1. arsenopyrite-type FeAsSe: GGA-PBEsol harmonic average of the effective mass of holes over crystal directions 1.697 m₀